Q: What does DD-PBE0 on HSE06 geometries give for the H$_{i}$-H$_{i}$ complex in 4H-silicon carbide (4H polytype, charge -1, spin 1/2, about C1 symmetry, nucleus: Si with 4 C at 1.89 to 1.90 Å and 1 H at 1.95 Å, 1.95 Å from the atom with the most spin) (remark: this charge is never the stable one; the isotropic part lacks core polarization)?
A: The Si-29 contact hyperfine constant is -31.8 MHz and the silicon-29 dipolar hyperfine coupling constant (A∥ − A$_{iso}$)/2 is 0.38 MHz.

Task: estimate the HSE result for the Cr$_{i}$-Al$_{Si}$ complex in silicon (charge +1, spin 2, about Cs symmetry, nucleus: Si with 4 Si at 2.33 to 2.36 Å, 4.88 Å from the atom with the most spin) (remark: the isotropic part lacks core polarization).
Answer: Si-29 contact hyperfine constant -6.12 MHz and silicon-29 dipolar hyperfine coupling constant (A∥ − A$_{iso}$)/2 -0.63 MHz

Task: estimate the DD-PBE0 on HSE06 geometries result for Ge on N's site in beta-Si3N4 (space group P63/m) (charge +2, spin 1/2, on the N site with 3 Si at a mean 1.73 Å, about C1 symmetry, nucleus: Si with 3 N at 1.68 to 1.70 Å and 1 Ge at 2.35 Å, 2.35 Å from the atom with the most spin) (remark: this charge is never the stable one; the isotropic part lacks core polarization).
Answer: Si-29 contact hyperfine constant -58.8 MHz and silicon-29 dipolar hyperfine coupling constant (A∥ − A$_{iso}$)/2 -18.0 MHz

Q: What does r2SCAN on HSE06 geometries give for Os on Si's site in alpha-quartz SiO2 (space group P3221) (charge +1, spin 1/2, about C2 symmetry, nucleus: Si with 4 O at 1.59 to 1.67 Å, 3.15 Å from the atom with the most spin, mean of 2 alike) (remark: the isotropic part lacks core polarization)?
A: The Si-29 contact hyperfine constant is -14.2 MHz and the silicon-29 dipolar hyperfine coupling constant (A∥ − A$_{iso}$)/2 is -1.61 MHz.

Q: What does r2SCAN on HSE06 geometries give for the point defect Cu$_{Si}$ in zinc-blende Si$_{0.5}$Ge$_{0.5}$ (space group #216) (an ordered alloy, charge -2, spin 1/2, about Cs symmetry, nucleus: Si with 4 Ge at 2.40 to 2.41 Å, 6.12 Å from the atom with the most spin, mean of 2 alike) (remark: the isotropic part lacks core polarization)?
A: The Si-29 contact hyperfine constant is -9.75 MHz and the silicon-29 dipolar hyperfine coupling constant (A∥ − A$_{iso}$)/2 is -1.69 MHz.

Task: estimate the DD-PBE0 on HSE06 geometries result for the V$_{O}$-C$_{N}$ complex in sinoite (disilicon dinitride oxide) (charge 0, spin 1/2, about C1 symmetry, nucleus: Si with 2 N at 1.76 to 1.77 Å and 1 C at 1.84 Å, 1.84 Å from the atom with the most spin) (remark: the isotropic part lacks core polarization).
Answer: Si-29 contact hyperfine constant 41.7 MHz and silicon-29 dipolar hyperfine coupling constant (A∥ − A$_{iso}$)/2 0.88 MHz